1. otherwise H-passivated (110) surface of Si, band of the umbrella of SiH3 bonded to Ge (mixed with the umbrella of SiH3 bonded to Si; one mode per cell) at the reacting site after the step Si2H6(g) → SiH3* + SiH3* (at two bonded surface atoms (bare Si and bare Ge)), 1.3 nm² cell: r2SCAN+rVV10 (remark: the product may have lower forms) vibrational frequency in the harmonic approximation 854 cm-1, ν̃_harm with H replaced by ²H 631 cm-1
2. gas-phase dissociation La(SiMe3)Cl2 → LaCl2 + SiMe3: r2SCAN-D4//ωB97X-D3(BJ) (remark: not checked against measurements) BDE(0 K) 2.14 eV
3. tetragonal copper dialuminide in No. 140, random distribution of Si on the Al sublattice, 11.9 per 100 lattice sites, or 18% of the Al sites: LDA on PBEsol geometries N(EF) 0.28 states/(eV atom)
4. amorphous Sc2O3 network, one H2 molecule, at one cell's lowest site, centred 2.01 Å from the nearest atom of the undisturbed glass, closest contact H to O 1.98 Å, at rest: r2SCAN+rVV10 (remark: a learned potential made the glass; for the intact gas, which may also react with the glass) highest harmonic frequency of the guest (host atoms fixed) 4060 cm-1, 2nd largest harmonic wavenumber of the guest species with the host immobilized 1030 cm-1, 3rd highest harmonic frequency of the guest (host atoms fixed) 760 cm-1, 4th highest harmonic frequency of the guest (host atoms fixed) 720 cm-1, 5th highest harmonic frequency of the guest (host atoms fixed) 400 cm-1, 6th highest harmonic frequency of the guest (host atoms fixed) 390 cm-1
5. gas-phase reaction Mo(cyclo[CH2CHCHCHCHCHCH])(CO)2 + Si(OH)(NH2)3 → MoH(cyclo[CH2CHCHCHCHCHCH])(OSi(NH2)3)(CO)2, second reactant: a molecular model of a silanol on nitride; surface modeled: silicon nitride: PBE0-D3(BJ)//ωB97X-D3(BJ) (remark: not checked against measurements) Δ‡H at 298 K (singlet PES, referenced to separated reactants) -0.7 kJ mol⁻¹
6. decomposition of Al(CH3)2Cl* to Al(CH3)2* + Cl* over Al/Rh-terminated RhAl(110) in the presence of preadsorbed atomic fluorine (11.9 atoms/nm²), 1.01 nm² cell: RPBE//rev-vdW-DF2 (remark: the surface itself rearranges; the layer rearranges into a higher form than its reference, and a lower one may exist; an adsorbed state may be short-lived; it may split as it lands; the layer has a lower arrangement that the search missed; may include a further rebuilding of the surface; the top lies below the separated reactants or products) activation energy (Ea) relative to the adsorbed reactant state -0.20 eV
7. transition state of the gas-phase addition Mo((CH3)3CN)2Cl2 + Si2H6 → Mo(SiH3NC(CH3)3)((CH3)3CN)(SiH3)Cl2, singlet path: ωB97X-D3(BJ) breaking Si-Si bond distance 2.66 Å, MBO(Si–Si) for the bond being broken 0.49, forming Mo–Si bond length 2.67 Å, Mayer bond index for the forming Mo-Si bond 0.59, forming Si–N bond length 2.06 Å, Mayer bond index for the forming Si-N bond 0.53
8. hexagonal tantalum disilicide in No. 180, Sb impurity, rich limits set by the pure elements or spontaneous vacancies, ignoring other compounds: PBEsol on r2SCAN geometries (remark: not checked against measurements) Q_int (equilibrium, Ta-rich, from the most stable site) 7.10 eV, Q_int (equilibrium, Si-rich, from the most stable site) 6.22 eV
9. W(110), with half a layer of O in threefold hollows (2×1), band of the antisymmetric deformation of CH3 bonded to N (mixed with the umbrella of CH3 bonded to N; 4 modes per cell) at the reacting site after the step SiMe3(NMe2) → SiMe3* + NMe2*, 1.1 nm² cell: r2SCAN+rVV10 (remark: such values missed their lab check in r2SCAN+rVV10; the product may have lower forms) lowest harmonic frequency in the band 1439 cm-1, harmonic vibrational frequency of the band's highest mode 1486 cm-1
10. the gas-phase protolysis RuCl2(CO)3 + CH3OH → Ru(CH3O)Cl(CO)3 + HCl: transition-state theory with Eckart tunneling on PBE0-D3(BJ)//ωB97X-D3(BJ) (ωB97X-V for some structures) (remark: the same calculation in ωB97M-V missed its lab check on rates; the pair may be trapped as a complex) log10 of the high-pressure-limit rate constant (cm³ molecule⁻¹ s⁻¹) at 100 °C -19.2, log10 of the high-pressure-limit rate constant (cm³ molecule⁻¹ s⁻¹) at 200 °C -18.1, log10 of the high-pressure-limit rate constant (cm³ molecule⁻¹ s⁻¹) at 300 °C -17.4, log10 of the high-pressure-limit rate constant (cm³ molecule⁻¹ s⁻¹) at 400 °C -16.9
11. hydroxylated (111)-oriented slab of bixbyite In2O3 with 3.4 bridged OH groups per nm², O atom (in C2H6InO; bonded to C and In; accepting an H bond from O) of the adsorbed product of the step O-InMe2* + H2O2 → O-InMe(OMe)* + H2O (earlier: InMe3 binds at O-H and loses Me as CH4), coverage 0.56 per nm²: HSE06 ΔSCF on r2SCAN+rVV10 geometries (remark: not checked against measurements; the product may have lower forms) ΔBE(O 1s) vs. O bonded to H and O in H2O2(g) -5.58 eV
12. lithium- and tantalum-codoped wurtzite GaN, with 16.7% and 16.7% of cation sites occupied, respectively, stress-free, one quasi-random Ga32Li8Ta8N48 cell: r2SCAN+rVV10 volume per cation site 23.51 Å^3, axial ratio c/a 1.571, mean internal coordinate u 0.3887
13. Ge(111):Cl with one Cl on every top-layer Ge atom, plus 4.8 adsorbed Cl per nm², 1.25 nm² cell: r2SCAN+rVV10 (remark: a rebuilt layer, which a real surface needn't reach) N_broken (back bonds, per cell) 18
14. bare β-Ga2O3 (010) surface, surface Ga atom (bonded to 3 O, and to C of the adsorbate; 0.2 Å below the adsorbate-free surface's top heavy atom) beside reacted hexafluorobutadiene (split into F (on Ga) and C4F5 (on Ga and O)), coverage 0.73 per nm²: r2SCAN+rVV10 (remark: the surface is metastable, as it has a lower form; other products may be lower) minimum Ga–O bond length 1.79 Å, d_max(Ga–O) 1.97 Å, Ga(surface)-C(adsorbate) bond distance 2.05 Å
15. the reactant complex of the gas-phase oxidative addition Mo(CH2CHCHCH2)2 + HCl → MoH(CH2CHCHCH2)2Cl, triplet: ωB97X-D3(BJ) Cl–H distance (bond broken in the reaction) 1.30 Å, Cl-H MBO (bond broken on reaction) 0.92, Mo–Cl separation for the bond created by the reaction 4.03 Å, MBO(Mo–Cl) for the bond formed during the reaction 0.04, Mo–H separation for the bond created by the reaction 2.81 Å, MBO(Mo–H) for the bond formed during the reaction 0.03
16. nitrided SiO2 on the 4H-SiC{0001} faces, Si atom (bonded to 2 O at 1.65 to 1.69 Å, 1 N at 1.76 Å and 1 C at 1.90 Å; 1.9 Å from the defect's centre; 2.1 Å into the amorphous SiO2 from the interface at the Si face (0001) of 4H-SiC) at an O vacancy (charge +1; spin moment 1 μB; 2.0 Å into the amorphous SiO2 from the interface at the Si face (0001) of 4H-SiC) in a stack: HSE06 ΔSCF (remark: atoms' shifts narrowly missed their lab check; one small model of the interface; the mean of any spin-split line; atoms move off their sites; the carrier is trapped on other atoms nearby; the frozen core made Si's shifts 12% too large in test molecules) XPS binding-energy shift of Si 2p from the same atom's defect-free value -0.43 eV
17. B1 CaO with 1 substitutional Ba on the Ca sublattice per 16-formula-unit supercell, stress-free, space group Im-3m, pseudocubic axes a ≤ b ≤ c: PBEsol (remark: the same calculation in r2SCAN+rVV10 missed its lab check) ω_soft (E ∥ a) 223 cm-1, soft-mode frequency ωs in the b direction 223 cm-1, ω_soft (E ∥ c) 223 cm-1, proportion of the ionic dielectric response along a arising from the soft phonon 0.65, relative contribution of the soft mode to the lattice dielectric constant along b 0.65, fractional soft-mode contribution to ε_ion along c 0.65
18. stibnite Sb2S3 in Pnma, H on S's site, on the 4c site with 3 Sb neighbours at a mean 2.75 Å, in the growth that favours it most, with chemical potentials relative to the elements of -0.71 eV for H and -0.53 eV for S: r2SCAN+rVV10 with HSE06 band edges (remark: not checked against measurements) formation energy in the +1 charge state with the Fermi level at the valence band maximum 0.55 eV, formation energy in the 0 charge state with the Fermi level at the valence band maximum 1.89 eV, formation energy in the -1 charge state with the Fermi level at the valence band maximum 3.06 eV, ΔHf (EF = E_VBM + Eg/2) 1.46 eV
19. HfO2(-111) (monoclinic, hydroxylated, 2.3 terminal OH + 2.3 bridging OH + 2.3 H2O per nm²), C atom (bonded to 3 H and C) of intact adsorbed EtSH, coverage 0.76 per nm²: r2SCAN on r2SCAN+rVV10 geometries Q_Bader of C (ground state) 0.01 e, Bader charge of C with the core hole (hole charge included) -1.12 e, increase in the adsorbate's Bader electron population with the core hole (an overestimate of the charge transfer) 0.11
20. Zn on Zr's site in amorphous Cu50Zr50, mean over sites: r2SCAN (remark: a learned potential made the glass) Bader charge of Zn -0.28 e, volume assigned to zinc by Bader partitioning of the charge density 16.8 Å^3, μ(Zn) 0 μB, distance between Zn and the closest atom 2.61 Å
21. the reaction Co(CH3C(O)CHC(CH2)O)(acac)2* → Co(acac)2* + CH3C(O)CHC(CH2)O* on Co(0001), acac: acetylacetonate: harmonic transition-state theory on rev-vdW-DF2 (remark: this method missed its lab check on barriers; close to its periodic image, so may depend on the cell's size; only an estimate, as no saddle converged) log10(kf/s⁻¹) at 200 °C -0.8, log10(kf/s⁻¹) at 300 °C 1.3, log10(kf/s⁻¹) at 400 °C 2.7, base-10 logarithm of the per-site reverse rate constant in s⁻¹ at 300 °C and unit coverages -1.3
22. a Si dangling bond (backed by two O and one Si) near the interface of SiO2 on Si(110), 1.4 Å into the amorphous SiO2 from interface 1, total charge 0, reaction: among the atoms of Si• + H2S, a step that breaks S-H and forms Si-H: r2SCAN + harmonic transition-state theory (remark: one path at one site in one model; a more direct path may be much lower; the reactants have a lower arrangement; only H's modes are counted; no tunnelling; not checked against measurements) KIE (kH/kD) of the forward reaction at 125 °C 2.4, KIE (kH/kD) of the forward reaction at 400 °C 1.8
23. selenium-doped R3m InGaZnO4 with a dopant concentration of 1.4×10²¹ cm⁻³ (11.1% of the gallium sites), crystal with Ga and Zn in separate layers, periodic array of neutral dopants, at the undoped r2SCAN lattice, site symmetry m, no spin-orbit coupling: HSE06 on r2SCAN geometries (remark: not checked against measurements; another form is close in energy, and other methods may prefer it) ΔE on doping, lowest split VBM level (minority spin) -0.100 eV, VBM spectral weight in the lowest of its split levels (minority spin) 18 %, doping-induced energy shift of the second-lowest VBM sublevel, minority spin 0.007 eV, share of the valence-band-edge spectral weight in its second-lowest split component (minority spin) 72 %
24. clean GaAs(110), O atom (bonded to Ru, and to As and Ga of the surface) of intact adsorbed RuO4, coverage 0.74 per nm²: r2SCAN on r2SCAN+rVV10 geometries (remark: partly dissociated, with a bond stretched by over 18%; a bond of the surface opens) Q_Bader of O (ground state) -1.06 e